First-principles data

crystal  space group  system  functional  maximum host-atom displacement [Å]
orthorhombic Ba₂ZnSe₃  Pnma  neutral native Se interstitial (Seᵢ), 48-atom cell  HSE06  0.429
tetragonal MgCu₂O₄  I4₁/amd  neutral F interstitial defect (Fᵢ), 28-atom cell  r2SCAN  0.758
PdPbF6  R-3m  neutral H interstitial, 32-atom cell  r2SCAN  0.473
Ag2ZnSnS2Te2  Fmm2  neutral Ne interstitial, 32-atom cell  r2SCAN  0.151
monoclinic La₃GeN  C2/m  neutral H interstitial defect (Hᵢ), 30-atom cell  r2SCAN  0.344
orthorhombic YAgSeTe  Cmm2  neutral native Se interstitial (Seᵢ), 32-atom cell  r2SCAN  1.534
rhombohedral TiNb₃C₂N₂  R3m  neutral H interstitial defect (Hᵢ), 32-atom cell  r2SCAN  0.143
triclinic Hf₅Ti₂C₇  P1̄  neutral native C interstitial (Cᵢ), 42-atom cell  r2SCAN  0.465